r2SCAN+U predicts that Be2CrO3 (P42/mmc) has a calculated density of 3.94 g/cm³ and a formation energy ΔE_cp relative to the most competing phases of 73 meV/atom.

r2SCAN+rVV10 predicts that CsYS2 (R-3m) has a calculated density of 4.14 g/cm³, a formation energy ΔE_cp relative to the most competing phases of -109 meV/atom and an E_coh per atom of 5.00 eV per atom.

DFT-PBE gives hydridosilsesquioxane (H2Si2O3) (I2_13) a calculated density of 1.10 g/cm³, a formation energy ΔE_cp relative to the most competing phases of 18 meV/atom and an E_coh per atom of 5.06 eV per atom. When H2Si2O3 (R-3) is measured, the density is 1.88 g/cm³ (293 K).

DFT-r2SCAN predicts that ZnMn2O3 (I-4m2) has a volume per atom of 12 Å3/atom.